crystal, system, theory, remark, ⁷¹Ga NMR quadrupolar coupling parameter C_Q [MHz]
amorphous InGaZnO4 with a low mass density of 5.24 g cm⁻³, "Ga atom (bonded to 5 O; to 4 O without the defect; 3.75 Å from the defect) at interstitial H (charge -1; as a hydroxyl; nearest metals Zn at 2.6 Å, In at 2.7 Å, In at 2.7 Å, Ga at 3.0 Å and Ga at 3.3 Å)", LAK on r²SCAN geometries, "such values missed their lab check; a learned potential made the glass; metals trap two of the electrons, and in HSE06 such forms are almost never as stable as charge +1; includes a lasting rearrangement of the glass", 16.2